DFT results

CoNi3Ge2Si2 (Pm, no. 6)
functional: DFT (PBEsol)
remark: doubtful: it includes the strain energy of another functional's geometry
E_f: -0.46 eV/atom